DFT results

compound; symmetry; system; method; remark; result; experiment
wurtzite InSb; -; -; PET-OMat-S (machine-learned potential); -; "GH 19.25 GPa; Hill Young's modulus EH 49.76 GPa; ΔE relative to the ZB phase 0.12 meV per atom"; InSb (zincblende, F-43m): shear modulus 24.2 GPa (isotropic polycrystal average), Young's modulus 61.9 GPa (isotropic polycrystal average)
ZrWN; P4/nmm; -; PET-OMAD-S (machine-learned potential); -; "GH 52.32 GPa; Hill Young's modulus EH 142.6 GPa; elastic stiffness coefficient c11 288.4 GPa; elastic stiffness coefficient c12 233.8 GPa; elastic stiffness coefficient c13 108.3 GPa; elastic stiffness coefficient c33 187.1 GPa"; -
Hf2TiO6; Immm; -; MACE-MPA-0 (machine-learned potential); -; "GH 60.53 GPa; Hill Young's modulus EH 167.8 GPa; Voigt-Reuss-Hill Poisson ratio ν_VRH 0.386; polycrystalline longitudinal sound velocity 6.064 km s⁻¹; shear sound speed (polycrystalline) 2.611 km s⁻¹; Debye temperature (elastic) 402.3 K"; -
LiRhZn2; Fm-3m; -; PET-OMAD-S (machine-learned potential); -; "GH 35.25 GPa; Hill Young's modulus EH 95.75 GPa; elastic stiffness coefficient c11 126.0 GPa; elastic stiffness coefficient c12 105.8 GPa; elastic stiffness coefficient c44 75.67 GPa; Voigt-Reuss-Hill Poisson ratio ν_VRH 0.358"; -
YCl; P-3m1; -; rVV10; doubtful: the cell is unstable against strain in DFT; "GH 8.45 GPa; Hill Young's modulus EH 23.19 GPa; elastic stiffness coefficient c11 55.60 GPa; elastic stiffness coefficient c12 36.55 GPa; elastic stiffness coefficient c13 13.50 GPa; elastic stiffness coefficient c33 44.19 GPa"; -
Au2Pb; Fd-3m; -; GGA-PBEsol; doubtful: differences from other cells or methods may come from unequal k-meshes, smearings or other settings; "GH 23.88 GPa; Hill Young's modulus EH 66.62 GPa; elastic stiffness coefficient c11 131.4 GPa; elastic stiffness coefficient c12 92.86 GPa; elastic stiffness coefficient c44 27.56 GPa"; -
Cu2AlGaO4; P-3m1; -; GGA-PBE; -; "GH 68.17 GPa; Hill Young's modulus EH 178.9 GPa; elastic stiffness coefficient c11 248.2 GPa; elastic stiffness coefficient c12 77.68 GPa; elastic stiffness coefficient c13 89.51 GPa"; -
wurtzite CdTe; P63mc; started as wurtzite; MACE-MPA-0 (machine-learned potential); -; "GH 11.72 GPa; Hill Young's modulus EH 31.44 GPa; elastic stiffness coefficient c11 49.78 GPa; elastic stiffness coefficient c12 28.60 GPa; elastic stiffness coefficient c13 20.29 GPa; elastic stiffness coefficient c33 60.00 GPa"; "CdTe (F-43m): shear modulus 14.2 GPa; CdTe (zincblende, F-43m): Young's modulus 37 GPa"
HfZrTi4N6; C2/m; -; SevenNet-0 (machine-learned potential); -; "GH 114.8 GPa; Hill Young's modulus EH 300.8 GPa; Voigt-Reuss-Hill Poisson ratio ν_VRH 0.310; polycrystalline longitudinal sound velocity 7.585 km s⁻¹; shear sound speed (polycrystalline) 3.978 km s⁻¹; Debye temperature (elastic) 606.8 K"; -
PbCd2Se3; P-3m1; -; PET-MAD-S 1.6 (machine-learned potential); -; "GH 26.80 GPa; Hill Young's modulus EH 69.89 GPa; elastic stiffness coefficient c11 92.34 GPa; elastic stiffness coefficient c12 42.16 GPa; elastic stiffness coefficient c13 43.40 GPa; elastic stiffness coefficient c33 91.49 GPa"; -
SiGe3; P-4m2; -; GFN1-xTB (tight binding); -; "GH 35.74 GPa; Hill Young's modulus EH 92.09 GPa; elastic stiffness coefficient c11 124.5 GPa; elastic stiffness coefficient c12 38.90 GPa; elastic stiffness coefficient c13 54.56 GPa; elastic stiffness coefficient c33 107.8 GPa"; -
CdHgZnSe3; P3m1; -; MACE-MPA-0 (machine-learned potential); -; "GH 14.65 GPa; Hill Young's modulus EH 39.51 GPa; elastic stiffness coefficient c11 66.62 GPa; elastic stiffness coefficient c12 32.26 GPa; elastic stiffness coefficient c13 28.66 GPa; elastic stiffness coefficient c33 78.52 GPa"; -